First-principles data

crystal; space group; system; functional; remark; result
cubic Sr₃Pt₄Zn₄; I4̄3m; Ba incorporated on the Sr sublattice, doped with 16.7% barium; AM05; -; electronic density of states near the Fermi level (within about 0.4 eV) 0.362 states/eV per atom
trigonal Ti₈Al₂CN₅; P3̄m1; -; HSE06 hybrid DFT; -; electronic density of states near the Fermi level (within about 0.4 eV) 0.223 states/eV per atom
monoclinic In₃AlN₂As₂; Pm; neutral antisite As on the In sublattice (site 2 of 6), periodic cell with 32 atoms; DFT (PBEsol); -; electronic density of states near the Fermi level (within about 0.4 eV) 0.119 states/eV per atom
hexagonal PtPd₅; P6̄m2; Fe incorporated on the Pd sublattice (site 2 of 3), 1-in-45 replacement; r2SCAN meta-GGA; -; "electronic density of states near the Fermi level (within about 0.4 eV) 1.420 states/eV per atom; spin polarization ratio near the Fermi energy -32.01 %; total magnetization of the cell 23.48 μB; maximum site-projected spin moment 3.644 μB"
tetragonal Sr₂ScAu₄Ga₃; P4̄m2; neutral antisite Sc on the Ga sublattice (4-fold site), periodic cell with 30 atoms; DFT (PBEsol); -; electronic density of states near the Fermi level (within about 0.4 eV) 0.610 states/eV per atom
Ni2Cu4Al9; P-3m1; neutral Cu vacancy (next to 8 Al and 3 Cu), 45-atom cell; DFT (PBEsol); -; electronic density of states near the Fermi level (within about 0.4 eV) 0.227 states/eV per atom
cubic SrMgRh₄; F4̄3m; -; MS2; -; electronic density of states near the Fermi level (within about 0.4 eV) 0.923 states/eV per atom
trigonal Pt₂Ag; P3; neutral antisite Pt on the Ag sublattice (next to 3 Ag and 9 Pt), periodic cell with 36 atoms; MGGAC; -; electronic density of states near the Fermi level (within about 0.4 eV) 0.783 states/eV per atom
orthorhombic InGaAlSb₃; Amm2; Zn incorporated on the Al sublattice, 1-in-4 replacement; HSE06 hybrid DFT; -; electronic density of states near the Fermi level (within about 0.4 eV) 0.282 states/eV per atom
famatinite-type Cu₃AsSe₄; -; Rh incorporated on the Cu sublattice (site 1 of 2), 1-in-12 replacement; DFT (PBEsol); -; electronic density of states near the Fermi level (within about 0.4 eV) 0.417 states/eV per atom
orthorhombic Ti₁₂In₃Sn; Pmmm; Zn incorporated on the In sublattice (site 1 of 2), 1-in-6 replacement; r2SCAN meta-GGA; -; electronic density of states near the Fermi level (within about 0.4 eV) 1.318 states/eV per atom
trigonal Mg₃Y₃CuZnGa; P3; neutral missing Y atom, periodic cell with 27 atoms; DFT (PBEsol); -; electronic density of states near the Fermi level (within about 0.4 eV) 0.785 states/eV per atom
cubic Mg₂Sc₆CO; Fm3̄m; -; DFT (PBEsol); -; electronic density of states near the Fermi level (within about 0.4 eV) 0.943 states/eV per atom
trigonal TaNb₃V₂C₃; P3m1; neutral antisite Nb on the Ta sublattice, periodic cell with 36 atoms; r2SCAN+SOC; -; electronic density of states near the Fermi level (within about 0.4 eV) 0.459 states/eV per atom
hexagonal BaNi₃Ge₂; P6₃/mmc; In incorporated on the Ge sublattice, 1-in-12 replacement; r2SCAN+SOC; -; electronic density of states near the Fermi level (within about 0.4 eV) 0.617 states/eV per atom
orthorhombic Cr₂WMoC₄; Pmm2; Mn incorporated on the Cr sublattice (site 2 of 2), 1-in-8 replacement; r2SCAN meta-GGA; -; electronic density of states near the Fermi level (within about 0.4 eV) 0.266 states/eV per atom
monoclinic In₃Al₂P₅; C2/m; Zn incorporated on the Al sublattice, 1-in-6 replacement; DFT (PBEsol); -; electronic density of states near the Fermi level (within about 0.4 eV) 0.446 states/eV per atom
AuCu4; Immm; neutral Au-on-Cu antisite (next to 1 Au and 11 Cu), 35-atom cell; r2SCAN meta-GGA; -; electronic density of states near the Fermi level (within about 0.4 eV) 0.280 states/eV per atom
orthorhombic RhAuCu₁₄; Amm2; neutral antisite Au on the Cu sublattice (site 1 of 7), periodic cell with 48 atoms; r2SCAN+SOC; -; electronic density of states near the Fermi level (within about 0.4 eV) 0.367 states/eV per atom
W2Cr2CN3; P-6m2; Mo substituting for W, 5.56% Mo; BEEF-vdW; -; electronic density of states near the Fermi level (within about 0.4 eV) 0.584 states/eV per atom
PtPdCuSn; I-4m2; Au substituting for Pt, 1 in 8; HSE06 hybrid DFT; -; electronic density of states near the Fermi level (within about 0.4 eV) 0.304 states/eV per atom
monoclinic CoRhSb₄; Pc; -; r2SCAN meta-GGA; -; "electronic density of states near the Fermi level (within about 0.4 eV) 0.193 states/eV per atom; formation energy referenced to the P21/c phases of RhSb₂ and CoSb₂ 10.96 meV atom⁻¹"
tetragonal Mg₅Sc₄; I4/mmm; -; r2SCAN+SOC; -; electronic density of states near the Fermi level (within about 0.4 eV) 0.914 states/eV per atom
trigonal W₃VS₇Se; P3m1; Te incorporated on the Se sublattice, 1-in-4 replacement; rVV10; -; "electronic density of states near the Fermi level (within about 0.4 eV) 0.183 states/eV per atom; spin polarization ratio near the Fermi energy -29.45 %; total magnetization of the cell 3.271 μB; maximum site-projected spin moment 0.754 μB"
orthorhombic YRh₂Bi₂; Pmmn; neutral native Bi interstitial, periodic cell with 30 atoms; DFT (PBEsol); -; electronic density of states near the Fermi level (within about 0.4 eV) 0.557 states/eV per atom
SnGe3Si; Cm; neutral Ge-on-Si antisite (site 2 of 2), 30-atom cell; r2SCAN+SOC; -; electronic density of states near the Fermi level (within about 0.4 eV) 0.040 states/eV per atom
orthorhombic Pt₂CuAl; Pmmm; neutral missing Al atom, periodic cell with 32 atoms; r2SCAN meta-GGA; -; electronic density of states near the Fermi level (within about 0.4 eV) 0.299 states/eV per atom
triclinic La₆IrP₂Se₃; P1̄; neutral native La interstitial, periodic cell with 36 atoms; r2SCAN meta-GGA; -; electronic density of states near the Fermi level (within about 0.4 eV) 0.504 states/eV per atom
tetragonal La₂MnAu₃Ge₄; P4̄m2; neutral missing Ge atom (site 3 of 3), periodic cell with 30 atoms; DFT (PBEsol); -; "electronic density of states near the Fermi level (within about 0.4 eV) 0.500 states/eV per atom; spin polarization ratio near the Fermi energy -9.05 %; total magnetization of the cell 11.36 μB; maximum site-projected spin moment 3.702 μB"
cubic YbCo₂; Fd3̄m; -; TM; 4f moments left out; "electronic density of states near the Fermi level (within about 0.4 eV) 1.056 states/eV per atom; spin polarization ratio near the Fermi energy -64.44 %; maximum site-projected spin moment 1.464 μB"
tetragonal V₂MoFe; P4/mmm; Ni incorporated on the Fe sublattice, 1-in-8 replacement; DFT (PBEsol); -; "electronic density of states near the Fermi level (within about 0.4 eV) 0.896 states/eV per atom; spin polarization ratio near the Fermi energy 2.29 %; total magnetization of the cell 0.382 μB; maximum site-projected spin moment 0.171 μB"
trigonal Ti₄Si₂CN; P3̄m1; Al incorporated on the Si sublattice, 1-in-8 replacement; HSE06 hybrid DFT; -; electronic density of states near the Fermi level (within about 0.4 eV) 0.319 states/eV per atom